Computed values

PET-OMat-S+D3(BJ) (machine-learned potential) gives YZnNS (R-3m) (remark: without LO-TO splitting) a highest zone-center phonon frequency of 444 cm-1.
HSE gives Si4Ge3C (P-43m) (remark: doubtful) a theoretical band gap of 0.3 eV.
HISS+SOC predicts that ScPtAl (P-62m) (same cell size and shape as ScPtGa) has a theoretical band gap of 0.0 eV.
LAK predicts that Ba2BO3Br (P-3m1) has a theoretical band gap of 3.7 eV.
r²SCAN predicts that Mg2Si2PSb3 (C2) has a mean distance from Sb to its 4 nearest neighbours of 2.700 Å.
GGA-PBEsol gives Hf2ZrMoSi2 (Fmm2) a longitudinal speed of sound in a polycrystal of 5.626 km/s, a transverse speed of sound in a polycrystal of 3.320 km/s and an elastic Debye temperature of 424.6 K.
r²SCAN gives magnesium germanium nitride (R3m) a volume of 12 Å³/atom.
GW (G0W0 from PBEsol) gives Li2HgTe2 (I4/mmm) an onset of strong absorption (10 per μm) of 3.150 eV, a reflectance at 589 nm of 21.66 %, a refractive index at 589 nm of 2.734, an extinction coefficient at 589 nm of 0.130, a refractive index at 193 nm of 1.936 and an extinction coefficient at 193 nm of 2.135.